Simulation summary

At the r²SCAN level, F5 Li1 Na4 (No. 12) shows a clamped-ion permittivity ε_∞ computed with the r2SCAN functional of 1.84.

At the r²SCAN level, Li2BeO2 (I-42d) shows a clamped-ion permittivity ε_∞ computed with the r2SCAN functional of 2.89.

According to r²SCAN, Li1 Na1 Si2 (No. 15) has a clamped-ion permittivity ε_∞ computed with the r2SCAN functional of 8.13.

According to r²SCAN, ZnInGaS4 (R3m) has a clamped-ion permittivity ε_∞ computed with the r2SCAN functional of 7.03.

According to r²SCAN, Al1 B6 Ga5 O18 (No. 2) has a clamped-ion permittivity ε_∞ computed with the r2SCAN functional of 3.38.

According to r²SCAN, Tl2ZnBr4 (P42/mcm) has a clamped-ion permittivity ε_∞ computed with the r2SCAN functional of 4.34.

According to r²SCAN, Cl2 N2 Ti1 Zr1 (No. 11) has a clamped-ion permittivity ε_∞ computed with the r2SCAN functional of 5.87.

According to r²SCAN, elpasolite Rb2NaScF6 has a clamped-ion permittivity ε_∞ computed with the r2SCAN functional of 2.13.

According to r²SCAN, RbLiWO4 (Cc) has a clamped-ion permittivity ε_∞ computed with the r2SCAN functional of 2.51.

At the r²SCAN level, Pb1 Se3 Si1 (No. 14) shows a clamped-ion permittivity ε_∞ computed with the r2SCAN functional of 7.41.

At the r²SCAN level, Bi2O2S (Pnma) shows a clamped-ion permittivity ε_∞ computed with the r2SCAN functional of 9.55.

At the r²SCAN level, Ag1 F6 K1 Ni1 (No. 216) shows a clamped-ion permittivity ε_∞ computed with the r2SCAN functional of 2.86.

At the r²SCAN level, Br6 H6 O2 Th1 (No. 150) shows a clamped-ion permittivity ε_∞ computed with the r2SCAN functional of 2.95.

According to r²SCAN, Ag1 As1 Sr1 (No. 194) has a clamped-ion permittivity ε_∞ computed with the r2SCAN functional of 15.99.

According to r²SCAN, NaBeP (P63/mmc) has a clamped-ion permittivity ε_∞ computed with the r2SCAN functional of 6.53.

According to r²SCAN, Cl6 Cs3 Sc1 (No. 225) has a clamped-ion permittivity ε_∞ computed with the r2SCAN functional of 2.57.

At the r²SCAN level, Ca1 Cl4 Cs2 (No. 55) shows a clamped-ion permittivity ε_∞ computed with the r2SCAN functional of 2.51.

According to r²SCAN, C2 K1 N3 (No. 5) has a clamped-ion permittivity ε_∞ computed with the r2SCAN functional of 2.27.

According to r²SCAN, Hg2Nb2O7 pyrochlore has a clamped-ion permittivity ε_∞ computed with the r2SCAN functional of 6.91.

According to r²SCAN, Ba1 Cu1 Sc1 Se3 (No. 63) has a clamped-ion permittivity ε_∞ computed with the r2SCAN functional of 7.70.

At the r²SCAN level, PdTeCl (Pmmn) shows a clamped-ion permittivity ε_∞ computed with the r2SCAN functional of 11.40.

At the r²SCAN level, Bi2OS2 (P4/nmm) shows a clamped-ion permittivity ε_∞ computed with the r2SCAN functional of 13.56.

At the r²SCAN level, Cs1 Ir1 S2 (No. 194) shows a clamped-ion permittivity ε_∞ computed with the r2SCAN functional of 8.21.

At the r²SCAN level, ReSeS (F-43m) shows a clamped-ion permittivity ε_∞ computed with the r2SCAN functional of 13.47.